Calculated properties

PET-OMat-S (machine-learned potential) gives La5Si5I3 in C2/m an atomic volume of 29.5 Å³ per atom.

DFT (PBEsol) gives Sc₂Ti₂O₇ in C2/m an atomic volume of 13.0 Å³ per atom.

PET-OMAD-S (machine-learned potential) predicts that CuBiV2O7 in C2 has an atomic volume of 13.3 Å³ per atom.

MACE-MPA-0 (machine-learned potential) gives cubic Laves phase YAl₂ an atomic volume of 20.4 Å³ per atom.